Simulation summary

F12 K2 Mg1 Zn3 (#166)
functional: hybrid DFT (HSE06)
theoretical band gap in one spin channel: 7.95 eV